Q: What does r2SCAN+rVV10 give for the (201) surface plane of tetragonal NNbO2Ra (P4/mmm)?
A: The ionization energy is 4.43 eV.

Task: estimate the r2SCAN+D4 result for the (100) surface of ZrSe3 (P21/m).
Answer: ionization energy 5.16 eV

Task: estimate the r2SCAN+U+rVV10 result for the (110) surface plane of α-manganese(II) molybdate.
Answer: ionization energy 5.85 eV

Task: estimate the r2SCAN result for the (110) surface plane of cubic AsCa3N.
Answer: ionization energy 1.95 eV

Q: What does r2SCAN give for the (100) surface of NaTmMo2O8 (P4/nnc) (remark: 4f levels left out)?
A: The ionization energy is 8.08 eV.

Task: estimate the r2SCAN result for the (101) surface plane of tetragonal S4SnZn2 (I-42m).
Answer: ionization energy 6.60 eV

Q: What does r2SCAN+U give for the (0001) surface plane of ilmenite-type manganese metagermanate (R-3)?
A: The ionization energy is 4.53 eV.

Task: estimate the r2SCAN+rVV10 result for the (0001) surface plane of trigonal Br6Cd2Co (P-31m).
Answer: ionization energy 6.92 eV

Task: estimate the r2SCAN result for the (010) surface plane of orthorhombic CuMgO4V (Cmcm).
Answer: ionization energy 5.87 eV

Task: estimate the r2SCAN result for the (101) surface plane of orthorhombic O5SrV2 (Pmmn).
Answer: ionization energy 3.94 eV

Q: What does r2SCAN+rVV10 give for the (102) surface of MgHgZn2Se4 (I-42m)?
A: The ionization energy is 6.00 eV.

Q: What does r2SCAN+rVV10 give for the (110) surface plane of monoclinic AuCsS3Sn (C2/m)?
A: The ionization energy is 5.33 eV.